Calculated properties

Calculations on Si2N2O (space group Cmc21) with DFT-PBE yield a mean electronic relative permittivity of 3.362 and a long-wavelength refractive index (mean over directions) of 1.833. Experimentally, it has a refractive index of 1.855 (sinoite, at 589 nm, greatest principal value).

Calculations on wurtzite cadmium sulfide (+2% uniaxial strain along [11-20], other dimensions held) with DFT-PBEsol (remark: doubtful) yield a mean electronic relative permittivity of 6.329 and a long-wavelength refractive index (mean over directions) of 2.516. Measurements on unstrained CdS (wurtzite, P63mc) find an electronic permittivity of 5.2 (averaged) and a refractive index of 2.506 (at 589 nm, 293 K).